At the r2SCAN level, AlInO3 in No. 167 shows a mean atomic volume of 10 A^3/atom.
At the PBEsol level, BiAgAu2 in No. 187 shows a density of 13.20 g/cc and an average of the 6 shortest interatomic distances from the Bi site of 2.876 angstrom.
At the LDA level, ZrS2 in No. 164 ((0001)-plane biaxial strain: -0.5%) shows a hole conductivity effective mass (directional harmonic mean) of 0.571 m0.
At the PET-OMat-S+D3(BJ) (machine-learned potential) level, AlBN2 in No. 115 ((001)-plane biaxial strain: -2.4%) shows a strain energy of 15.34 meV per atom and an avg. in-plane stress (+ = tension) of -13.29 GPa.